Calculated properties

Formula; Case; Functional; Remark; Segregation energy relative to the most stable bulk Mo site (negative = bound) [eV]
bcc-Mo bicrystal, asymmetric Σ23 (5 -14 3)/(-5 -13 6), 40.5°, with O interstitial at the boundary; site ranked 27 of 86 from the most stable by a learned potential, 0.66 solute atoms per nm²; DFT (PBEsol); not checked against measurements; -1.96